First-principles data

| crystal | space group | theory | density of electronic states g(E) within roughly 0.2 eV on either side of the Fermi level [states/eV per atom] |
|---|---|---|---|
| Zr3TaSn2 | P-3m1 | WC | 0.642 |